Within optB88-vdW//rev-vdW-DF2, the reaction Rh(acac)(cod)* → Rh(cyclo[CH2CH2CHCHCH2CHCHCH])(acac)* + H* on Rh(111) precovered with 5.7 NH per nm² (1.57 nm² cell, acac: acetylacetonate, cod: 1,5-cyclooctadiene) (remark: the same calculation in rev-vdW-DF2 missed its lab check on clean surfaces' barriers; any barrier to entering the layer is left out) is found to have an E_TS − E(gas-phase reactant) of 0.35 eV.

Within PBEsol, the band of the Al-N stretch of NH2 bonded to Al (mixed with the rock of NH2 bonded to Al; motion of the slab's own bonds; 4 modes per cell) at the reacting site before the step N-H* + Hf(NEtMe)4 → N-Hf(NEtMe)3* + HNEtMe on NH2/H-terminated AlN(10-10) (one NH2 on each surface Al, one H on each surface N) (cell area 0.9 nm²) is found to have an intensity-weighted band center in the harmonic approximation of 714 cm-1.

atomic Cu on H-precovered (19.2 nm⁻²) Al-terminated θ-CuAl2(001) (surface cell area 1.46 nm²) was studied in optB88-vdW//rev-vdW-DF2 (remark: the same calculation in rev-vdW-DF2 missed its lab check on clean surfaces), where its formation energy, Cu(s) reference equals -0.09 eV.

Within HSE06, the Σ67 (337)[1-10] symmetric tilt grain boundary in rock-salt MgO (remark: not checked against measurements) is found to have a GB energy of 2.502 J m-2.